Calculated properties

TiNbZr4Zn6 (I4/mmm); r2SCAN+rVV10 (remark: doubtful: the cell and its end members may not have kept one structure); E_mix (ref. TiZr2Zn3 and NbZr2Zn3, both P4/mmm): 8.018 meV atom⁻¹